Simulation summary

| crystal | symmetry | theory | shear modulus G [GPa] | elastic modulus [GPa] | Poisson coefficient | volumetric mass density [g/cm³] | bulk modulus (K) [GPa] | AU |
|---|---|---|---|---|---|---|---|---|
| CoTi(PO4)2 | P-1 | r2SCAN+U | 47.4 | 113 | 0.19 | 3.53 | 59.5 | 0.46 |
| Th-Rh-Ga compound ThRhGa | P-62m | DFT (r2SCAN) | 41.2 | 111 | 0.35 | 11 | 125 | 0.16 |
| Ba2TmCu3O7 | Pmmm | DFT (r2SCAN) | 66.0 | 169 | 0.28 | 7.29 | 120 | 0.59 |
| Ta-V-Cu compound Ta2V3Cu | P6_3/mmc | DFT (r2SCAN) | 78.1 | 208 | 0.33 | 11 | 205 | 0.18 |